First-principles data

Calculations on cubic NaTl₂BiF₆ (#225) with r²SCAN+rVV10 yield a volume of 17.5 Å³/atom.